Calculated properties

compound	symmetry	system	method	remark	substitution energy [eV]
hexagonal Ta2NbVN4	P-6m2	Mo substitutional on vanadium, 1 in 4	PET-OMat-S (machine-learned potential)	-	1.18
rhombohedral In3AlP3As	R3m	Se substitutional on As (next to 4 In), 1 in 6	HSE06	doubtful: it includes the strain energy of another functional's geometry	0.56
trigonal Ba3Sr2In4	P-3m1	Na substitutional on Sr, 1 in 8	r²SCAN+SOC	doubtful: it includes the strain energy of another functional's geometry	0.79
tetragonal Ru3RhAl4	P4/mmm	Zn substitutional on Al (next to 4 Rh and 4 Ru), 1 in 16	rVV10	-	1.49
orthorhombic AgCNS	-	Ge substitutional on S, 1 in 8	SOGGA	-	1.97
monoclinic Sc3Pd2Zn7	C2/m	Cd substitutional on Pd, 1 in 6	HSE06	-	1.11
tetragonal Ti5Zn2Al	I4/mmm	Nb substitutional on Ti (next to 4 Al and 8 Ti), 1 in 20	MACE-MPA-0 (machine-learned potential)	-	-0.01
tetragonal Co3ZnGa2	P4/mmm	Fe substitutional on Co (next to 8 Ga), 1 in 12	SevenNet-0 (machine-learned potential)	-	0.37
Ti3O4	I4/mmm	F substituting for O (4-fold site), 1 in 20	LDA	doubtful: it includes the strain energy of another functional's geometry	1.08
monoclinic Ni6In2SnSb	P2	Al substitutional on In (site 2 of 2), 1 in 6	r²SCAN	-	-0.34
monoclinic PdNi2Se2	C2/m	Pt substitutional on Ni, 1 in 16	BEEF-vdW	doubtful: it includes the strain energy of another functional's geometry	0.44
Zr2VS4Te2	-	Cl substituting for Te (next to 2 V and 1 Zr) in a sheet, 1 in 6	PBEsol	doubtful	-1.80